DFT results

Q: What does DFT (r2SCAN) give for a (110)-oriented surface of orthorhombic germanium dioxide (GeO2) (Pbcn, #60)?
A: The E_vac − E_VBM is 7.78 eV.

Task: estimate the DFT (r2SCAN) result for a (100)-oriented surface of monoclinic TlLa2AlTa2O10 (C2/c, #15).
Answer: E_vac − E_VBM 5.83 eV